DFT results

## the gas-phase reaction BCl3 + HF → BFCl2 + HCl
transition-state theory on ωB97M-V//PBE0-D3(BJ) results
remark: not checked against measurements; the barrier from the reactants' complex may be much higher
log10(k_obs/s⁻¹) under pseudo-first-order conditions, 100 Pa co-reactant, 200 °C: -3.4
log10(k_obs/s⁻¹) under pseudo-first-order conditions, 100 Pa co-reactant, 300 °C: -2.2
log10(k_obs/s⁻¹) under pseudo-first-order conditions, 100 Pa co-reactant, 400 °C: -1.4

## gas-phase reaction SiMe3Cl + HF → SiMe3F + HCl
transition-state theory on ωB97M-V//PBE0-D3(BJ) results
remark: not checked against measurements; the barrier from the reactants' complex may be much higher
log10(k_obs/s⁻¹) under pseudo-first-order conditions, 100 Pa co-reactant, 200 °C: -8.8
log10(k_obs/s⁻¹) under pseudo-first-order conditions, 100 Pa co-reactant, 300 °C: -6.7
log10(k_obs/s⁻¹) under pseudo-first-order conditions, 100 Pa co-reactant, 400 °C: -5.3

## gas-phase reaction Mo(NMe2)6 + H2O → Mo(NMe2)5(OH) + HNMe2
transition-state theory on ωB97M(2)//PBE0-D3(BJ) results
remark: not checked against measurements; the barrier from the reactants' complex may be much higher
log10(k_obs/s⁻¹) under pseudo-first-order conditions, 100 Pa co-reactant, 200 °C: -18.7
log10(k_obs/s⁻¹) under pseudo-first-order conditions, 100 Pa co-reactant, 300 °C: -15.1
log10(k_obs/s⁻¹) under pseudo-first-order conditions, 100 Pa co-reactant, 400 °C: -12.5

## gas-phase reaction WCl6 + NH3 → WCl5(NH2) + HCl
transition-state theory on r2SCAN-D4//PBE0-D3(BJ) results
remark: not checked against measurements; the barrier from the reactants' complex may be much higher
log10(k_obs/s⁻¹) under pseudo-first-order conditions, 100 Pa co-reactant, 200 °C: -4.9
log10(k_obs/s⁻¹) under pseudo-first-order conditions, 100 Pa co-reactant, 300 °C: -3.5
log10(k_obs/s⁻¹) under pseudo-first-order conditions, 100 Pa co-reactant, 400 °C: -2.6

## the gas-phase reaction In(dmap) + H2O → In(OH) + Hdmap, dmap: 1-dimethylamino-2-propoxo
transition-state theory on ωB97M(2)//PBE0-D3(BJ) results
remark: not checked against measurements; the saddle lies below the separated products; the reactants first form a complex; the barrier from the reactants' complex may be much higher
log10(k_obs/s⁻¹) under pseudo-first-order conditions, 100 Pa co-reactant, 200 °C: 3.9
log10(k_obs/s⁻¹) under pseudo-first-order conditions, 100 Pa co-reactant, 300 °C: 4.5
log10(k_obs/s⁻¹) under pseudo-first-order conditions, 100 Pa co-reactant, 400 °C: 4.6

## the gas-phase reaction AuMe3(PMe3) + NH3 → AuMe2(NH2)(PMe3) + CH4
transition-state theory on ωB97M(2)//PBE0-D3(BJ) results
remark: not checked against measurements; the barrier from the reactants' complex may be much higher
log10(k_obs/s⁻¹) under pseudo-first-order conditions, 100 Pa co-reactant, 200 °C: -16.8
log10(k_obs/s⁻¹) under pseudo-first-order conditions, 100 Pa co-reactant, 300 °C: -13.3
log10(k_obs/s⁻¹) under pseudo-first-order conditions, 100 Pa co-reactant, 400 °C: -10.9

## the gas-phase reaction Cu(hfac)(vtms) + H2 → CuH(vtms) + Hhfac, hfac: hexafluoroacetylacetonato, vtms: vinyltrimethylsilane
transition-state theory on r2SCAN-D4//ωB97M-V results
remark: not checked against measurements; the saddle lies below the separated products; oxidative addition wasn't searched
log10(k_obs/s⁻¹) under pseudo-first-order conditions, 100 Pa co-reactant, 200 °C: -9.2
log10(k_obs/s⁻¹) under pseudo-first-order conditions, 100 Pa co-reactant, 300 °C: -6.2
log10(k_obs/s⁻¹) under pseudo-first-order conditions, 100 Pa co-reactant, 400 °C: -4.7

## gas-phase reaction Rh(Me-amd)(CO)2 + H2 → RhH(CO)2 + HMe-amd, Me-amd: N,N'-dimethylacetamidinato
transition-state theory on ωB97M-V//PBE0-D3(BJ) results
remark: not checked against measurements; the saddle lies below the separated products; a lower saddle may have been missed; oxidative addition wasn't searched
log10(k_obs/s⁻¹) under pseudo-first-order conditions, 100 Pa co-reactant, 200 °C: -4.9
log10(k_obs/s⁻¹) under pseudo-first-order conditions, 100 Pa co-reactant, 300 °C: -3.4
log10(k_obs/s⁻¹) under pseudo-first-order conditions, 100 Pa co-reactant, 400 °C: -2.3